Relaxed structures from a DFT study of an O vacancy holding one H in amorphous Sn-Zn oxide (Sn:Zn = 2:1)

They can include metastable forms and reference structures, such as a clean host or a free molecule. Learned potentials proposed many of the starting structures, and made any amorphous part.

A periodic cell (HO94Sn38Zn19, charge +1), relaxed in r2SCAN:
152
Lattice="12.4077 0 0 0 12.4077 0 0 0 12.4077" pbc="T T T"
Sn 11.638 3.066 0.006
O 0.097 7.97 0.019
O 6.626 8.642 0.004
O 1.479 10.12 0.017
Sn 2.953 11.379 0.231
O 2.904 0.953 0.331
O 12.237 4.975 0.377
O 8.329 1.506 0.577
O 9.063 8.962 0.628
O 6.182 11.066 0.613
Sn 1.992 8.254 0.727
O 5.153 6.085 0.824
Zn 5.009 8.066 0.754
Sn 10.762 12.089 0.925
O 2.314 6.254 0.965
Zn 10.933 8.737 1.111
O 3.8 9.648 1.076
Sn 6.795 0.441 1.318
O 0.494 12.197 1.257
O 5.241 1.761 1.369
O 10.198 3.579 1.373
O 0.66 2.789 1.534
Sn 7.423 9.715 1.568
Sn 10.598 5.556 1.744
O 7.744 6.671 1.716
Zn 1.31 4.749 1.88
O 8.699 11.397 1.851
O 7.29 3.764 2.042
Sn 1.767 1.256 2.08
Sn 8.812 2.502 2.349
O 10.42 1.014 2.43
Sn 6.284 5.37 2.39
O 11.188 10.494 2.435
O 2.809 11.611 2.38
O 10.448 7.461 2.581
O 5.727 8.82 2.623
O 1.639 8.942 2.624
Sn 0.795 10.857 2.781
O 12.096 5.18 2.946
Sn 4.429 10.37 2.865
O 6.009 11.53 3.049
O 7.36 1.276 3.074
Zn 4.781 2.586 3.064
O 8.269 9.22 3.377
O 2.849 2.094 3.476
O 4.857 4.479 3.507
O 9.397 5.211 3.51
Sn 8.598 7.15 3.534
O 0.677 0.383 3.744
Sn 9.57 10.729 3.671
O 2.06 4.884 3.757
Zn 11.548 1.75 3.918
O 6.708 6.502 4.025
O 9.403 2.547 4.381
O 5.009 1.309 4.546
Zn 5.436 7.915 4.505
O 3.603 7.105 4.609
O 3.892 9.666 4.612
Sn 6.608 0.223 4.657
Sn 2.12 8.559 4.739
O 0.8 10.258 4.667
Sn 0.392 5.352 4.755
O 0.522 7.394 4.834
O 8.53 11.964 4.806
Sn 3.577 5.109 5.001
O 11.816 3.399 5.204
Zn 11.13 8.075 5.185
Sn 9.834 4.339 5.318
O 10.515 10 5.265
O 9.201 7.528 5.37
O 11.181 0.509 5.467
Sn 3.243 1.447 5.462
O 2.64 11.964 5.599
Sn 0.601 12.037 5.775
O 3.681 3.335 5.862
O 11.14 5.843 5.911
Sn 9.335 1.077 5.975
O 8.146 5.036 6.142
O 5.89 11.35 6.12
O 7.306 1.468 6.249
O 6.305 8.119 6.309
O 1.347 1.547 6.432
O 1.381 4.868 6.437
Zn 3.795 10.64 6.445
O 2.289 9.137 6.666
Zn 6.94 9.949 6.8
O 9.518 2.84 6.995
Zn 7.433 3.474 7.009
O 4.009 5.654 7.003
Sn 8.092 7.048 7.002
Sn 0.472 3.175 7.115
O 11.473 8.408 7.254
Sn 10.295 10.171 7.316
O 4.196 1.229 7.4
O 12.357 10.931 7.371
O 9.284 12.029 7.367
Zn 5.998 0.524 7.498
O 8.515 9.169 7.457
Zn 5.168 7.184 7.583
Zn 4.228 3.231 7.715
Sn 11.541 6.375 7.908
O 11.601 4.326 8.148
Sn 0.871 9.128 8.06
O 9.575 6.459 8.202
O 1.056 6.997 8.166
O 6.024 3.445 8.259
O 6.731 6.345 8.348
O 3.846 10.885 8.342
O 11.726 1.776 8.487
O 2.32 3.747 8.501
Sn 2.713 5.904 8.55
O 3.704 7.678 8.718
Zn 3.682 0.227 9.027
Sn 10.133 3.038 8.97
O 6.735 11.98 8.984
O 8.528 4.259 9.238
O 10.209 10.667 9.307
Sn 8.721 12.023 9.316
H 11.964 9.094 9.583
Sn 6.465 4.785 9.7
O 8.983 1.519 9.781
Sn 3.79 9.387 9.765
O 1.807 9.607 9.767
O 11.432 6.375 9.931
O 4.461 5.306 10.024
O 5.743 9.411 9.977
Zn 11.927 1.083 10.217
O 3.592 1.805 10.181
Sn 9.521 5.841 10.273
Sn 2.28 3.356 10.465
O 1.943 5.461 10.549
O 9.007 7.863 10.521
O 10.51 3.771 10.825
Sn 6.189 11.11 10.886
O 0.663 2.479 11.016
Zn 9.578 9.643 10.965
O 4.02 11.236 10.971
O 6.226 3.302 11.142
O 7.561 5.73 11.113
Zn 0.125 9.616 11.063
O 8.206 11.135 11.058
Zn 7.777 2.136 11.225
Zn 0.174 6.242 11.403
O 6.146 0.684 11.516
O 3.456 7.87 11.635
O 11.074 1.103 11.92
Sn 4.729 2.118 11.871
Sn 3.66 5.79 11.872
O 3.397 3.722 12.136
O 11.036 10.523 12.082
Sn 8.104 7.317 12.237
O 9.858 6.208 12.397

A periodic cell (HO94Sn38Zn19, charge +1), relaxed in HSE06:
152
Lattice="12.4077 0 0 0 12.4077 0 0 0 12.4077" pbc="T T T"
Sn 11.644 3.057 0.015
O 0.108 7.973 0.018
O 6.654 8.624 0.029
O 1.504 10.11 0.011
Sn 2.957 11.372 0.242
O 2.906 0.931 0.366
O 12.226 4.963 0.393
O 8.303 1.502 0.582
O 9.076 8.953 0.624
O 6.231 11.071 0.604
Sn 1.99 8.25 0.733
Zn 5.019 8.083 0.752
O 5.143 6.089 0.854
Sn 10.79 12.078 0.933
O 2.31 6.257 0.977
Zn 10.941 8.729 1.118
O 3.815 9.675 1.09
Sn 6.762 0.458 1.312
O 0.496 12.177 1.276
O 5.239 1.797 1.355
O 10.207 3.558 1.387
O 0.671 2.771 1.531
Sn 7.447 9.717 1.558
Sn 10.601 5.529 1.746
O 7.755 6.648 1.711
Zn 1.305 4.748 1.897
O 8.72 11.373 1.865
Sn 1.764 1.237 2.087
O 7.303 3.764 2.067
Sn 8.808 2.486 2.341
O 10.412 1.004 2.412
Sn 6.289 5.361 2.385
O 11.2 10.49 2.449
O 2.792 11.597 2.393
O 10.442 7.427 2.557
O 1.639 8.942 2.62
O 5.745 8.861 2.635
Sn 0.802 10.85 2.794
Sn 4.423 10.376 2.874
O 12.092 5.173 2.964
O 5.95 11.587 3.029
O 7.354 1.269 3.058
Zn 4.764 2.585 3.077
O 8.287 9.199 3.358
O 2.842 2.063 3.486
O 4.857 4.489 3.507
O 9.406 5.205 3.51
Sn 8.605 7.133 3.517
O 0.664 0.372 3.748
Sn 9.567 10.713 3.666
O 2.055 4.89 3.789
Zn 11.524 1.721 3.91
O 6.719 6.495 3.999
O 9.386 2.535 4.375
Zn 5.446 7.904 4.484
Sn 6.605 0.235 4.639
O 5.014 1.334 4.58
O 3.603 7.111 4.589
O 3.865 9.674 4.604
Sn 2.119 8.552 4.737
O 0.818 10.26 4.67
Sn 0.386 5.352 4.768
O 0.529 7.387 4.839
O 8.529 11.969 4.778
Sn 3.588 5.121 4.993
O 11.77 3.388 5.195
Zn 11.125 8.063 5.206
Sn 9.823 4.329 5.304
O 10.506 9.997 5.262
O 9.196 7.506 5.351
O 11.179 0.515 5.487
Sn 3.239 1.468 5.477
O 2.626 11.994 5.621
Sn 0.597 12.037 5.772
O 3.678 3.355 5.858
O 11.134 5.829 5.913
Sn 9.326 1.065 5.968
O 8.16 5.028 6.145
O 5.91 11.347 6.083
O 7.307 1.456 6.234
O 6.317 8.099 6.291
O 1.328 1.556 6.431
Zn 3.758 10.641 6.441
O 1.315 4.814 6.454
O 2.275 9.124 6.662
Zn 6.96 9.926 6.73
O 9.507 2.816 6.997
Zn 7.428 3.458 6.994
O 3.964 5.699 6.986
Sn 8.105 7.041 6.992
Sn 0.373 3.146 7.067
O 11.475 8.395 7.258
Sn 10.299 10.163 7.309
O 12.354 10.914 7.35
O 9.271 12.012 7.349
O 4.192 1.246 7.405
O 8.529 9.158 7.419
Zn 5.985 0.491 7.467
Zn 5.176 7.176 7.581
Zn 4.223 3.252 7.718
Sn 11.544 6.354 7.91
O 11.56 4.312 8.135
Sn 0.865 9.112 8.055
O 6.022 3.501 8.248
O 9.582 6.475 8.201
O 1.055 6.982 8.173
O 6.749 6.35 8.335
O 3.87 10.906 8.335
O 11.717 1.788 8.485
O 2.398 3.819 8.543
Sn 2.73 5.928 8.584
O 3.718 7.697 8.735
Zn 3.675 0.251 9.032
Sn 10.12 3.034 8.975
O 6.727 12.007 8.992
O 8.544 4.271 9.263
O 10.187 10.662 9.284
Sn 8.71 12.019 9.291
H 11.976 9.088 9.561
Sn 6.466 4.808 9.7
Sn 3.792 9.424 9.745
O 1.818 9.619 9.738
O 8.986 1.503 9.769
O 11.428 6.329 9.927
O 5.725 9.435 10.019
O 4.488 5.36 10.058
Zn 11.955 1.122 10.226
O 3.576 1.814 10.213
Sn 9.516 5.851 10.266
Sn 2.294 3.389 10.474
O 9.032 7.854 10.544
O 1.963 5.487 10.578
O 10.521 3.72 10.831
Sn 6.186 11.136 10.885
O 0.685 2.512 11.023
Zn 9.565 9.657 10.966
O 8.195 11.144 11.025
O 4.011 11.246 10.98
O 6.233 3.299 11.113
O 7.559 5.754 11.097
Zn 0.134 9.621 11.067
Zn 7.788 2.134 11.221
Zn 0.166 6.234 11.414
O 6.12 0.688 11.529
O 3.458 7.872 11.681
O 11.111 1.096 11.94
Sn 4.738 2.144 11.863
Sn 3.665 5.808 11.895
O 3.418 3.74 12.126
O 11.037 10.533 12.083
Sn 8.126 7.306 12.249
O 9.849 6.164 12.396
